Calculated properties

[r²SCAN] VNi5Zn2 (space group I4/mmm): C_abs/V of a small sphere in water (400–700 nm) = 11 μm²/μm³, C_abs/V of a small sphere in water (700–1350 nm) = 2.4 μm²/μm³
[r²SCAN] IrLaB (space group Cmce): C_abs/V of a small sphere in water (400–700 nm) = 13 μm²/μm³, C_abs/V of a small sphere in water (700–1350 nm) = 7.3 μm²/μm³
[r²SCAN] Ti2Co4Ga3 (space group P-3m1): C_abs/V of a small sphere in water (400–700 nm) = 8.2 μm²/μm³, C_abs/V of a small sphere in water (700–1350 nm) = 3.6 μm²/μm³
[r²SCAN] GaZrSc2 (space group P4/mmm): C_abs/V of a small sphere in water (400–700 nm) = 19 μm²/μm³, C_abs/V of a small sphere in water (700–1350 nm) = 4.5 μm²/μm³
[r²SCAN] Mg2ScS3 (space group P-3m1): C_abs/V of a small sphere in water (400–700 nm) = 3.3 μm²/μm³, C_abs/V of a small sphere in water (700–1350 nm) = 19 μm²/μm³
[r²SCAN] Au2TbSi2 (space group I4/mmm): C_abs/V of a small sphere in water (400–700 nm) = 13 μm²/μm³, C_abs/V of a small sphere in water (700–1350 nm) = 6.1 μm²/μm³
[r²SCAN] Y2Ni2Ir2P3 (space group I-4m2): C_abs/V of a small sphere in water (400–700 nm) = 13 μm²/μm³, C_abs/V of a small sphere in water (700–1350 nm) = 4.8 μm²/μm³
[r²SCAN] Sr2PtZn3Ga4 (space group P-4m2): C_abs/V of a small sphere in water (400–700 nm) = 22 μm²/μm³, C_abs/V of a small sphere in water (700–1350 nm) = 4.6 μm²/μm³
[r²SCAN] Al2Pt4La3 (space group C2/m): C_abs/V of a small sphere in water (400–700 nm) = 19 μm²/μm³, C_abs/V of a small sphere in water (700–1350 nm) = 5.8 μm²/μm³
[r²SCAN] NiCo3 (space group Pmm2): C_abs/V of a small sphere in water (400–700 nm) = 10 μm²/μm³, C_abs/V of a small sphere in water (700–1350 nm) = 3.7 μm²/μm³
[r²SCAN] Al9Ag2La3 (space group Immm): C_abs/V of a small sphere in water (400–700 nm) = 13 μm²/μm³, C_abs/V of a small sphere in water (700–1350 nm) = 4.1 μm²/μm³
[r²SCAN] RuCuZn (space group P4/nmm): C_abs/V of a small sphere in water (400–700 nm) = 9.7 μm²/μm³, C_abs/V of a small sphere in water (700–1350 nm) = 3.0 μm²/μm³